Hf₅NbN₆ (space group #12) ((001) in-plane biaxial strain of -1.5%) was studied in PET-OMat-S (machine-learned potential), where its strain energy per atom equals 6.975 meV per atom and its average in-plane stress (tensile positive) equals -6.571 GPa.
pyrochlore La₂Ti₂O₇ ((001) in-plane biaxial strain of +1%) was studied in MACE-MPA-0 (machine-learned potential), where its strain energy per atom equals 2.416 meV per atom and its average in-plane stress (tensile positive) equals 2.928 GPa.
TiHf₂O₆ (space group #21) (+1.2% shear, axes [100] and [010]) was studied in PBE, where its strain energy per atom equals 0.152 meV per atom and its tangential stress equals 0.178 GPa.
Within PBEsol, YScIn₂N₄ (space group #10) (uniaxially strained by +0.5% along [100]) is found to have a strain energy per atom of 0.182 meV per atom and a σ_uniaxial (tensile > 0) of 1.183 GPa.
Within r2SCAN, ordered Si₀.₅Ge₀.₅ (space group #8) (under biaxial strain of +1.6% in the (010) plane, other dimensions fixed) is found to have a strain energy per atom of 7.135 meV per atom and an average in-plane stress (tensile positive) of 3.254 GPa.
Within SevenNet-0 (machine-learned potential), In₃PAsSb (space group #8) (under uniaxial strain of +3% in the [100] direction, other dimensions fixed) is found to have a strain energy per atom of 5.448 meV per atom and a σ_uniaxial (tensile > 0) of 1.847 GPa.
SnSSe (space group P2/m) (+3% uniaxial strain along [001], other dimensions held) was studied in PBE+D3, where its strain energy per atom equals 7.111 meV per atom and its σ_uniaxial (tensile > 0) equals 2.987 GPa.
ScGaN2 (space group R-3m) (-1% biaxial strain in the (0001) plane) was studied in PET-MAD-S 1.6 (machine-learned potential), where its strain energy per atom equals 3.563 meV per atom and its average in-plane stress (tensile positive) equals -5.614 GPa.
Within PBEsol, MnFePtNi5 (space group P4/mmm) (-1.5% biaxial strain in the (100) plane, other dimensions held) (remark: doubtful) is found to have a strain energy per atom of 8.765 meV per atom.
Within PBE+D3, NaZnP (space group #129) (uniaxially strained by -3% along [001]) is found to have a strain energy per atom of 4.957 meV per atom and a σ_uniaxial (tensile > 0) of -2.731 GPa.
Within SevenNet-0 (machine-learned potential), PtNiSi2 (space group Pmn21) (-0.5% uniaxial strain along [010]) is found to have a strain energy per atom of 0.111 meV per atom and a σ_uniaxial (tensile > 0) of -0.507 GPa.
Within LDA, ordered In₀.₅Al₀.₂₅Ga₀.₂₅As₀.₂₅Sb₀.₇₅ (space group #38) (+1.8% shear, axes [001] and [010]) is found to have a strain energy per atom of 1.032 meV per atom and a tangential stress of 0.616 GPa.
Within PBEsol, PbSnSSe (space group #25) (uniaxially strained by -3% along [001]) is found to have a strain energy per atom of 3.495 meV per atom and a σ_uniaxial (tensile > 0) of -1.343 GPa.
Within PBEsol, ordered Zr₀.₇₅Hf₀.₂₅O₂ (space group #115) ((001) in-plane biaxial strain of -1%) is found to have a strain energy per atom of 4.354 meV per atom and an average in-plane stress (tensile positive) of -5.999 GPa.
wurtzite InAs (space group #186) ((112̄0) in-plane biaxial strain of -1%) was studied in LDA, where its strain energy per atom equals 1.827 meV per atom and its average in-plane stress (tensile positive) equals -1.077 GPa.
Within Stillinger-Weber (force field), ordered Hg₀.₂Zn₀.₈S (space group #160) (+2.4% shear, axes [0001] and [112̄0]) is found to have a strain energy per atom of 0.805 meV per atom and a tangential stress of 0.528 GPa.
Sr₂TiTaO₆ (space group #123) (+0.75% shear, axes [110] and [001]) was studied in PET-OMat-S (machine-learned potential), where its strain energy per atom equals 0.183 meV per atom and its tangential stress equals 0.585 GPa.
Within PBE, Sn₂GeTe₃ (space group #164) ((112̄0) in-plane biaxial strain of -2%) (remark: doubtful) is found to have a strain energy per atom of 7.113 meV per atom.
TaNbW2S4Se4 (space group P-6m2) (+0.8% biaxial strain in the (0001) plane) was studied in WC (remark: doubtful: it includes the strain energy of another functional's geometry), where its strain energy per atom equals 0.196 meV per atom.
Within PET-OMat-S (machine-learned potential), Si₆C (space group #160) (uniaxially strained by -1.5% along [112̄0]) is found to have a strain energy per atom of 1.865 meV per atom and a σ_uniaxial (tensile > 0) of -2.219 GPa.
ZnSiN2 (space group R3m) (-1.5% biaxial strain in the (10-10) plane) was studied in PET-OMAD-S (machine-learned potential), where its strain energy per atom equals 5.120 meV per atom and its average in-plane stress (tensile positive) equals -5.239 GPa.
ordered Cd₀.₂₅Hg₀.₂₅Zn₀.₅S (space group #156) ((0001) in-plane biaxial strain of +1.2%) was studied in Stillinger-Weber (force field), where its strain energy per atom equals 2.900 meV per atom and its average in-plane stress (tensile positive) equals 1.711 GPa.
ordered Sn₀.₅Si₁.₅GeC (space group #6) (+2.4% shear, axes [001] and [010]) was studied in r2SCAN, where its strain energy per atom equals 1.910 meV per atom and its tangential stress equals 1.608 GPa.
Within PET-MAD-S 1.6 (machine-learned potential), ordered W₀.₅Mo₀.₅N (space group #156) ((0001) in-plane biaxial strain of -4.5%) is found to have a strain energy per atom of 31.11 meV per atom and an average in-plane stress (tensile positive) of -10.88 GPa.